Hf2GeSi in Amm2 by r2SCAN meta-GGA → elastic constant (C44) 76.6 GPa, elastic constant (C55) 62.8 GPa, elastic constant (C66) 155 GPa
monoclinic Mn2Ba2S5 in C2/m by r2SCAN meta-GGA → elastic constant (C44) 26.7 GPa, elastic constant (C55) 34.0 GPa, elastic constant (C66) 23.9 GPa, elastic constant (C15) 0.2 GPa, elastic constant (C25) 0.5 GPa, elastic constant (C35) 10.0 GPa
tetragonal InBa4Te5 in I4 by r2SCAN+rVV10 → elastic constant (C16) -8.6 GPa
orthorhombic CrBa3O6 in Cmc21 by r2SCAN meta-GGA → elastic constant (C44) 12.6 GPa, elastic constant (C55) 15.8 GPa, elastic constant (C66) 14.0 GPa
orthorhombic Ir6MgSc5 in Immm by r2SCAN meta-GGA → elastic constant (C11) 294 GPa, elastic constant (C12) 124 GPa, elastic constant (C13) 110 GPa, elastic constant (C22) 277 GPa, elastic constant (C23) 124 GPa, elastic constant (C33) 294 GPa
triclinic CuC10N2H6I4Cl2 in P-1 by r2SCAN+rVV10 → elastic constant (C11) 23.0 GPa, elastic constant (C12) 6.3 GPa, elastic constant (C13) 14.9 GPa, elastic constant (C22) 25.7 GPa, elastic constant (C23) 6.9 GPa, elastic constant (C33) 16.8 GPa
trigonal AlGaAg in P3m1 by r2SCAN meta-GGA → elastic constant (C11) 121 GPa, elastic constant (C12) 69.3 GPa, elastic constant (C13) 62.8 GPa, elastic constant (C33) 191 GPa, elastic constant (C44) 53.5 GPa, elastic constant (C14) -0.2 GPa
triclinic Rb7EuFe6O34P8 in P-1 by r2SCAN+U → elastic constant (C24) -2.4 GPa, elastic constant (C25) 8.6 GPa, elastic constant (C26) 2.2 GPa, elastic constant (C34) 3.2 GPa, elastic constant (C35) 6.2 GPa, elastic constant (C36) -4.0 GPa
tetragonal RhRuSrAs2 in I-4m2 by r2SCAN meta-GGA → elastic constant (C11) 190 GPa, elastic constant (C12) 76.2 GPa, elastic constant (C13) 53.9 GPa, elastic constant (C33) 96.2 GPa, elastic constant (C44) 19.4 GPa, elastic constant (C66) 90.9 GPa
tetragonal IrRh2CaC in P4/mmm by r2SCAN meta-GGA → elastic constant (C11) 313 GPa, elastic constant (C12) 117 GPa, elastic constant (C13) 132 GPa, elastic constant (C33) 424 GPa, elastic constant (C44) 84.7 GPa, elastic constant (C66) 57.9 GPa
MgTi in P4/nmm by r2SCAN meta-GGA → elastic constant (C11) 173 GPa, elastic constant (C12) -3.9 GPa, elastic constant (C13) 34.0 GPa, elastic constant (C33) 131 GPa, elastic constant (C44) 60.1 GPa, elastic constant (C66) -0.4 GPa
perovskite TcCaO3 by r2SCAN meta-GGA → elastic constant (C11) 313 GPa, elastic constant (C12) 107 GPa, elastic constant (C13) 171 GPa, elastic constant (C22) 358 GPa, elastic constant (C23) 104 GPa, elastic constant (C33) 281 GPa